amorphous SiO2 with 4.1 OH per nm², band of the bend of CH bonded to two C and Hf (mixed with the C-C stretch of CH bonded to two C and Hf; antisymmetric deformation of CH3 bonded to N; the highest in wavenumber of 6 such; 3 modes per cell) at the reacting site before the step O-H* + (O)2Hf(C5H5)(NMe2)* → (O)3Hf(C5H5)* + HNMe2 (earlier: HfCp(NMe2)3 binds at O-H and loses NMe2 as HNMe2, then the grafted group loses NMe2 as HNMe2 to another O-H), 1.5 nm² cell by r²SCAN+rVV10 (remark: one small patch, and a learned potential made the glass) -> share of the named motion in the band 47 %
bare Mo(110), band of the rock of CH3 bonded to N (mixed with the antisymmetric N-C stretch of CH3 bonded to N; the 4th highest in wavenumber of 4 such; one mode per cell) at the reacting site before the step NMe2* → MeN=CH2* + H* (earlier: NMe2 is adsorbed alone), 1.1 nm² cell by r²SCAN+rVV10 -> share of the named motion in the band 45 %
bare hexagonal La2O3(0001), band of the torsion of CH3 bonded to N (mixed with the skeletal bend at N bonded to two C and two La; one mode per cell) at the reacting site after the step SiMe3(NMe2) → SiMe3* + NMe2*, 1.2 nm² cell by r²SCAN+rVV10 (remark: the product may have lower forms; less sure, as it couples to atoms that were held) -> share of the named motion in the band 39 %
Ru(0001) covered by a quarter monolayer of hcp-hollow O in a (2×2) structure, band of the torsion of CH3 bonded to N (4 modes per cell) at the reacting site after the step Ti(NMe2)4 → Ti(NMe2)3* + NMe2*, 1.0 nm² cell by r²SCAN+rVV10 (remark: the product may have lower forms) -> share of the named motion in the band 37 %
bare monoclinic WO3(001), band of the W-O stretch of O bonded to Mo and W (mixed with the Mo-O stretch of O bonded to Mo and W; Mo-Cl stretch of Cl bonded to Mo; one mode per cell) at the reacting site after the step MoO2Cl2 → MoO2Cl* + Cl*, 1.1 nm² cell by r²SCAN+rVV10 (remark: the product may have lower forms; less sure, as it couples to atoms that were held) -> share of the named motion in the band 65 %
TiN(100) (bare), band of the Mo-Cl stretch of Cl bonded to Mo and Ti (mixed with the motion of the slab's own bonds; 2 modes per cell) at the reacting site after the step MoO2Cl2 → MoO2Cl* + Cl*, 1.2 nm² cell by r²SCAN+rVV10 (remark: the product may have lower forms; less sure, as it couples to atoms that were held) -> share of the named motion in the band 35 %
bare GaAs(110), band of the umbrella of CH3 bonded to N (mixed with the antisymmetric deformation of CH3 bonded to Si; 2 modes per cell) at the reacting site after the step SiMe3(NMe2) → SiMe3* + NMe2*, 1.4 nm² cell by r²SCAN+rVV10 (remark: the product may have lower forms) -> share of the named motion in the band 73 %
2×1-reconstructed (100) face of silicon with one hydrogen atom chemisorbed on every dimer atom, band of the bend of CH bonded to two C and Hf (mixed with the C-C stretch of CH bonded to two C and Hf; the highest in wavenumber of 6 such; 2 modes per cell) at the reacting site after the step Si-H* + HfCp(NMe2)3 → Si-Hf(C5H5)(NMe2)2* + HNMe2, 1.2 nm² cell by r²SCAN+rVV10 (remark: the product may have lower forms) -> share of the named motion in the band 53 %
bare bixbyite In2O3(111), band of the skeletal bend at Mo bonded to Cl and three O (mixed with the skeletal bend at In bonded to six O; one mode per cell) at the reacting site after the step MoO2Cl2 → MoO2Cl* + Cl*, 1.8 nm² cell by r²SCAN+rVV10 (remark: other bonds also changed, which the equation doesn't show; noisy force constants; the product may have lower forms) -> share of the named motion in the band 60 %
β-Si3N4(0001) surface terminated with 6.0 NH2 and 6.0 NH per nm², band of the Hf-N stretch of N bonded to two C and Hf (mixed with the rock of CH3 bonded to N; one mode per cell) at the reacting site after the step N-H* + Hf(NMe2)4 → N-Hf(NMe2)3* + HNMe2, 1.5 nm² cell by r²SCAN+rVV10 (remark: the product may have lower forms; less sure, as it couples to atoms that were held) -> share of the named motion in the band 37 %
hydroxylated (-111) surface of monoclinic HfO2 with 2.3 terminal OH/nm² and 2.3 bridging OH/nm², band of the antisymmetric deformation of CH3 bonded to C (2 modes per cell) at the reacting site after the step O-H* + Ru(EtCp)(dmpd) → O-Ru(EtCp)* + Hdmpd (dmpd = 2,4-dimethylpentadienyl), 1.3 nm² cell by r²SCAN+rVV10 (remark: the product may have lower forms) -> share of the named motion in the band 79 %
a-InGaZnO4 with 6.9 surface OH sites per nm², band of the bend of OH bonded to Ga and In (the lower in wavenumber of 2 such; one mode per cell) at the reacting site after the step O-GaMe2* + H2O → O-GaMe(OH)* + CH4 (earlier: GaMe3 binds at O-H and loses Me as CH4), 1.2 nm² cell by r²SCAN+rVV10 (remark: one small patch, and a learned potential made the glass; the product may have lower forms) -> share of the named motion in the band 62 %